First-principles data

With PBEsol, we obtain for GaCuPt$_2$(100) in I4/mmm (film thickness 7.9 Å) an average DOS within approximately ±0.2 eV of the Fermi level of 0.419 states/eV per atom.